DFT results

DFT-r2SCAN predicts that Li2SiO3 [#12] has a shear elastic modulus of 117.7 GPa and a tensile modulus of 280 GPa.